Calculated properties

We ran r²SCAN+U on LiVSi2O6 (C2/c, no. 15) and found that its modulus of elasticity in shear is 73 GPa and its Young's modulus (Y) is 185 GPa.
When TmTa2Fe9 (R-3m) is calculated with r2SCAN, the modulus of elasticity in shear is 97 GPa and the Young's modulus (Y) is 245 GPa.
When ScSbTe (Pnma, no. 62) is calculated with r²SCAN+rVV10, the modulus of elasticity in shear is 40 GPa and the Young's modulus (Y) is 101 GPa.
When Zr3Zn3O (Fd-3m) is calculated with r²SCAN+rVV10, the modulus of elasticity in shear is 82 GPa and the Young's modulus (Y) is 204 GPa.